Simulation summary

Calculations on Pnma Ca3SiO(110) on F-43m BeS(111)A, fit 3 with r2SCAN+rVV10 with HSE06 band edges yield a valence band offset Ev(Ca3SiO) − Ev(BeS) of 3.07 eV and a conduction band offset Ec(Ca3SiO) − Ec(BeS) of -0.450 eV.